Calculated properties

gas-phase DEA reaction SbOF + e⁻ → SbF + O⁻ by r2SCAN-D4//ωB97X-D3(BJ) (remark: not checked against measurements) => 0 K thermochemical threshold energy 3.25 eV
gas-phase ion-pair formation e⁻ + pyrrolidine → C4H8N⁺ (SMILES [CH]1CCCN1) + H⁻ + e⁻ by ωB97M-V//ωB97X-D3(BJ) (remark: not checked against measurements) => 0 K thermochemical threshold energy 8.26 eV
gas-phase dissociative electron attachment e⁻ + SiHMeCl2 → SiHCl2 + CH3⁻ by ωB97M-V//ωB97X-D3(BJ) (remark: not checked against measurements) => 0 K thermochemical threshold energy 3.96 eV
dissociative ionization of gaseous GaOBr into GaBr + O⁺ + 2 e⁻ by electron impact by ωB97M-V//ωB97X-D3(BJ) (remark: not checked against measurements) => 0 K thermochemical threshold energy 16.72 eV
gas-phase dissociative electron attachment e⁻ + SnMe(NMe2) → Sn(NMe2) + CH3⁻ by CCSD(T)//ωB97X-D3(BJ) (remark: not checked against measurements) => 0 K thermochemical threshold energy 2.41 eV
gas-phase dissociative electron attachment e⁻ + GeH2Et → GeHEt + H⁻ by PBE0-D3(BJ)//ωB97X-D3(BJ) (remark: not checked against measurements) => 0 K thermochemical threshold energy 1.81 eV
gas-phase dissociative ionization e⁻ + HfF4(SMe2) → HfF3(SMe2)⁺ + F + 2 e⁻ by r2SCAN-D4//ωB97X-D3(BJ) (remark: not checked against measurements) => 0 K thermochemical threshold energy 12.64 eV
the gas-phase dissociative ionization e⁻ + ZrFCl3 → ZrCl3 + F⁺ + 2 e⁻ by PBE0-D3(BJ)//ωB97X-D3(BJ) (remark: not checked against measurements) => 0 K thermochemical threshold energy 23.80 eV
dissociative ionization of gaseous BaF2 into BaF + F⁺ + 2 e⁻ by electron impact by ωB97M-V//ωB97X-D3(BJ) (remark: not checked against measurements) => 0 K thermochemical threshold energy 23.53 eV
dissociative ionization of gaseous Ga(SiCl3)Cl2 into Ga(SiCl3)Cl + Cl⁺ + 2 e⁻ by electron impact by ωB97M-V//ωB97X-D3(BJ) (remark: not checked against measurements) => 0 K thermochemical threshold energy 17.17 eV
gas-phase DEA reaction TaOCl + e⁻ → TaCl + O⁻ by B2GP-PLYP-D3(BJ)//ωB97X-D3(BJ) (remark: not checked against measurements; a ground state's spin is unsure; lacks the spin-orbit correction; spin-contaminated) => 0 K thermochemical threshold energy 7.04 eV
gas-phase dissociative electron attachment e⁻ + GaMe(OMe) → GaMe + OCH3⁻ by B2GP-PLYP-D3(BJ)//ωB97X-D3(BJ) (remark: not checked against measurements) => 0 K thermochemical threshold energy 0.88 eV
reaction Si(NH2)4(g) + e⁻ → Si(NH2)3⁺(g) + NH2(g) + 2e⁻ by PBE0-D3(BJ)//ωB97X-D3(BJ) (remark: not checked against measurements) => 0 K thermochemical threshold energy 10.06 eV
the gas-phase dissociative ionization e⁻ + AlPhCl2 → AlCl2 + Ph⁺ + 2 e⁻ by r2SCAN-D4//ωB97X-D3(BJ) (remark: not checked against measurements) => 0 K thermochemical threshold energy 11.96 eV
gas-phase dissociative electron attachment e⁻ + Zr(NH2)2(NMe2)2 → Zr(NH2)2(NMe2)⁻ + NMe2 by r2SCAN-D4//ωB97X-D3(BJ) (remark: not checked against measurements) => 0 K thermochemical threshold energy 3.45 eV
the gas-phase dissociative electron attachment e⁻ + SiH3(iPr-amd) → SiH2(iPr-amd)⁻ (rearranged) + H, iPr-amd: N,N'-diisopropylacetamidinato by B2GP-PLYP-D3(BJ)//ωB97X-D3(BJ) (remark: not checked against measurements) => 0 K thermochemical threshold energy 2.39 eV
gas-phase ion-pair dissociation e⁻ + MoF4Cl → MoF3Cl⁺ + F⁻ + e⁻ by ωB97M-V//ωB97X-D3(BJ) (remark: not checked against measurements) => 0 K thermochemical threshold energy 9.87 eV
gas-phase dissociative ionization e⁻ + MoCpCl(CO)2 → MoCp(CO)2 + Cl⁺ + 2 e⁻ by r2SCAN-D4//ωB97X-D3(BJ) (remark: not checked against measurements; a ground state's spin is unsure) => 0 K thermochemical threshold energy 17.02 eV
gas-phase dissociative ionization e⁻ + AlH3(NEtMe2) → AlH3 + NEtMe2⁺ + 2 e⁻ by CCSD(T)//ωB97X-D3(BJ) (remark: not checked against measurements) => 0 K thermochemical threshold energy 9.07 eV
gas-phase ion-pair formation e⁻ + SeCl(NHMe) → Se(NHMe)⁺ + Cl⁻ + e⁻ by B2GP-PLYP-D3(BJ)//ωB97X-D3(BJ) (remark: not checked against measurements) => 0 K thermochemical threshold energy 7.00 eV
the gas-phase ion-pair formation e⁻ + Mo(OAc)3 → Mo(OAc)2⁺ + OAc⁻ + e⁻ by r2SCAN-D4//ωB97X-D3(BJ) (remark: not checked against measurements) => 0 K thermochemical threshold energy 8.23 eV
gas-phase ion-pair formation e⁻ + SnMe(vinyl) → Sn(vinyl)⁺ + CH3⁻ + e⁻ by ωB97M-V//ωB97X-D3(BJ) (remark: not checked against measurements) => 0 K thermochemical threshold energy 9.03 eV
gas-phase ion-pair formation e⁻ + Cu(OEt) → Cu⁻ + OEt⁺ (rearranged) + e⁻ by B2GP-PLYP-D3(BJ)//ωB97X-D3(BJ) (remark: not checked against measurements) => 0 K thermochemical threshold energy 7.76 eV
the gas-phase dissociative ionization e⁻ + CHF2I → CHF2 + I⁺ + 2 e⁻ by CCSD(T)//ωB97X-D3(BJ) => 0 K thermochemical threshold energy 12.45 eV
gas-phase ion-pair formation e⁻ + BCl(OEt) → B(OEt)⁺ + Cl⁻ + e⁻ by ωB97M-V//ωB97X-D3(BJ) (remark: not checked against measurements) => 0 K thermochemical threshold energy 8.29 eV
the gas-phase dissociative ionization e⁻ + MoS3 → MoS2 + S⁺ + 2 e⁻ by B2GP-PLYP-D3(BJ)//ωB97X-D3(BJ) (remark: not checked against measurements; spin-contaminated) => 0 K thermochemical threshold energy 15.06 eV
dissociative ionization of gas-phase SiH2BrI by electron impact to give SiH2Br⁺ + I + 2e⁻ by ωB97M-V//ωB97X-D3(BJ) (remark: not checked against measurements) => 0 K thermochemical threshold energy 10.78 eV
gas-phase dissociative ionization e⁻ + ScCp3 → ScCp2 + Cp⁺ + 2 e⁻ by ωB97M-V//ωB97X-D3(BJ) (remark: not checked against measurements) => 0 K thermochemical threshold energy 11.31 eV
dissociative ionization of gaseous Ru(CO) to Ru + CO⁺ + 2 e⁻ by electron impact by CCSD(T)//ωB97X-D3(BJ) (remark: not checked against measurements; an atom's spin-orbit lowering may be too small) => 0 K thermochemical threshold energy 15.92 eV
gas-phase ion-pair formation e⁻ + Hf(OMe)4(NHMe2) → Hf(OMe)4⁻ + HNMe2⁺ + e⁻ by B2GP-PLYP-D3(BJ)//ωB97X-D3(BJ) (remark: not checked against measurements) => 0 K thermochemical threshold energy 9.81 eV
gas-phase ion-pair dissociation e⁻ + ZnH(NH2) → Zn(NH2)⁺ + H⁻ + e⁻ by ωB97M-V//ωB97X-D3(BJ) (remark: not checked against measurements) => 0 K thermochemical threshold energy 10.72 eV
gas-phase dissociative ionization e⁻ + AlBr3(SMe2) → AlBr2(SMe2) + Br⁺ + 2 e⁻ by PBE0-D3(BJ)//ωB97X-D3(BJ) (remark: not checked against measurements) => 0 K thermochemical threshold energy 16.14 eV